a-HfSiO₄, reaction Hf-O + CH3OH → Hf-OCH3 + H-O of one molecule with one Hf-O bond, arithmetic mean across 3 typical bonds by PBE0-D3(BJ) on r2SCAN+rVV10 geometries (remark: the same calculation in r2SCAN+rVV10 missed its lab check on reaction energies; a learned potential made the glass; the search is unsure in glasses with a metal; at some sites the attacked bond doesn't fully break) => energy of reaction from the separated gas molecule and glass, negative when energetically favored 0.79 eV
Langmuir–Hinshelwood step cyclo[CH₂CH₂CHCHCH₂CHCHCH](a) + O(a) → cyclo[CCHCH₂CH₂CHCHCH₂CH](a) + OH(a) over Pt(111) by r2SCAN+rVV10//rev-vdW-DF2 (remark: not checked against measurements) => ΔEr (each adsorbed species calculated separately) 0.09 eV
the reaction Al(C2H5)2I* → Al(C2H5)I* + C2H5* on Al/Cu-terminated η2-CuAl(001) (axes b < c < a) by rev-vdW-DF2 (remark: this method puts whole depositions too far uphill) => ΔEr (each adsorbed species calculated separately) -0.16 eV
H-terminated Ge(111), reaction H* + H* → H2(g) (recombinative desorption) at two neighbouring top atoms (Ge-H and Sn-H), surface supercell of 1.25 nm² by RPBE//r2SCAN+rVV10 (remark: not checked against measurements) => reaction energy to the separated products 0.63 eV, reaction energy with products still adsorbed 0.67 eV, energy of desorption of the gaseous product -0.04 eV